Computed values

Task: estimate the PET-OMat corrected by r²SCAN, by classical dynamics at 300 K result for cubic Fe2Li2KRb3F12 in Pn-3m, cubic (temperature: 800).
Answer: linear CTE at 300 K (MD, DFT-corrected potential) 41.7 10⁻⁶/K